DFT results

| crystal | symmetry | functional | result |
|---|---|---|---|
| trigonal Ba<sub>3</sub>Tb<sub>8</sub>C<sub>4</sub>Cl<sub>14</sub> | #147 | r2SCAN+rVV10 | crystallographic density D<sub>x</sub> 4.82 g/cm^3; energy relative to competing phases 84 meV per atom |
| tetragonal Sr<sub>2</sub>Mn<sub>2</sub>ZnP<sub>2</sub>O<sub>2</sub> | #139 | r2SCAN meta-GGA | crystallographic density D<sub>x</sub> 4.87 g/cm^3; energy relative to competing phases 51 meV per atom; cohesive energy per atom 4.28 eV atom⁻¹ |
| monoclinic Y<sub>2</sub>Hf<sub>5</sub>O<sub>13</sub> | #5 | GGA-PBE | crystallographic density D<sub>x</sub> 8.65 g/cm^3; cohesive energy per atom 7.51 eV atom⁻¹ |
| TiVN2 | Fd-3m | r2SCAN meta-GGA | crystallographic density D<sub>x</sub> 5.67 g/cm^3; energy relative to competing phases 36 meV per atom; cohesive energy per atom 6.35 eV atom⁻¹; Fermi-level density of states 0.27 per eV per atom |
| orthorhombic phosphorus oxynitride | #42 | r2SCAN+rVV10 | crystallographic density D<sub>x</sub> 2.19 g/cm^3; cohesive energy per atom 5.02 eV atom⁻¹ |
| cubic Ba<sub>2</sub>NiRhO<sub>6</sub> | #225 | r2SCAN+U | crystallographic density D<sub>x</sub> 6.84 g/cm^3; energy relative to competing phases 19 meV per atom |
| PuNi3-type YNi<sub>3</sub> | - | GGA-PBE | crystallographic density D<sub>x</sub> 7.58 g/cm^3; energy relative to competing phases -5 meV per atom; cohesive energy per atom 5.02 eV atom⁻¹; Fermi-level density of states 1.18 per eV per atom |
| monoclinic strontium iron tungstate | - | r2SCAN+U | crystallographic density D<sub>x</sub> 6.69 g/cm^3; energy relative to competing phases -36 meV per atom |
| rhombohedral NaZn<sub>2</sub>InTe<sub>4</sub> | #166 | r2SCAN meta-GGA | crystallographic density D<sub>x</sub> 5.44 g/cm^3; energy relative to competing phases 48 meV per atom; cohesive energy per atom 2.55 eV atom⁻¹ |
| Cu2MnFeS4 | P1 | r2SCAN meta-GGA | crystallographic density D<sub>x</sub> 4.11 g/cm^3; energy relative to competing phases 19 meV per atom; cohesive energy per atom 4.04 eV atom⁻¹; Fermi-level density of states 0.53 per eV per atom |
| U3CS | P3m1 | r2SCAN meta-GGA | crystallographic density D<sub>x</sub> 13.62 g/cm^3; cohesive energy per atom 6.00 eV atom⁻¹; Fermi-level density of states 1.153 per eV per atom |
| trigonal TlYS<sub>2</sub> | #164 | r2SCAN meta-GGA | crystallographic density D<sub>x</sub> 5.58 g/cm^3; energy relative to competing phases 40 meV per atom; cohesive energy per atom 4.72 eV atom⁻¹ |